Calculations on the (0001) surface of Ti6Bi2N [P-3m1] (4.8 Å film) with r2SCAN+rVV10+SOC yield a density of states within about 0.2 eV of the Fermi level of 1.297 states/eV per atom.
Calculations on PtAlO4 [I41md] with DFT-LDA (remark: doubtful: the average over energy may be far from the value at the Fermi level itself, and can even change the other way) yield a density of states within about 0.4 eV of the Fermi level of 0.446 states/eV per atom.
Calculations on In2Al2GaP3S3 [Pmm2] with r2SCAN meta-GGA yield a bulk modulus of 51 GPa.
Calculations on a (110)-oriented As₂Ga₃P surface [Cmc2₁] (11.6 Å film) with GGA-PBEsol yield an electron affinity of 3.9 eV.
Calculations on Sb substituting for Si (site 1 of 4) in HfW2TiSi4 [Pm] (1 in 16) with GGA-PBEsol yield a substitution energy of 2.3 eV.
Calculations on Re substituting for W in WAl5 [P6322] (12.5% Re) with r2SCAN meta-GGA yield a density of states within about 0.4 eV of the Fermi level of 0.193 states/eV per atom.
Calculations on F on the O site (F_O) in MoOCl₄ (molybdenum oxide tetrachloride) [I4] (1 in 4) with DFT-LDA (remark: doubtful: it includes the strain energy of another functional's geometry) yield a substitution energy of -0.6 eV.
Calculations on a neutral vacancy on the Se sublattice (V_Se) (next to 3 Hg and 1 Mg) in HgMgSe₂ [Pmn2₁] (32-atom cell) with r2SCAN meta-GGA yield a mean outward shift of the defect site's first shell of neighbours of -0.167 Å and a largest shift of a host atom of 0.819 Å.
Calculations on BiC₄Y₈ [C2/m] with HSE06 hybrid DFT yield a computed band gap of 0.0 eV.
Calculations on a neutral vacancy on the Ag sublattice (V_Ag) in Ag₂Ca₃Zn [Cmmm] (24-atom cell) with r2SCAN meta-GGA yield a mean outward shift of the defect site's first shell of neighbours of 0.002 Å and a largest shift of a host atom of 0.037 Å.
Calculations on a neutral vacancy on the Bi sublattice (V_Bi) in KBiS₂ (potassium bismuth disulfide) [P3̄m1] (36-atom cell) with r2SCAN meta-GGA (remark: doubtful: the moment doesn't fit the electron count, so bands are partly filled on this k-mesh) yield a net spin moment of the cell of 2.755 μB and a largest spin moment on one atom of 0.124 μB.
With r2SCAN meta-GGA, we obtain for a (101̄0)-oriented AuCo₃Sn₂ surface [P3̄m1] (14.9 Å film) a mean distance to the nearest neighbour of 2.614 Å, a distance between the film's outermost nuclei of 14.14 Å and a shortest distance between two atoms of 2.553 Å.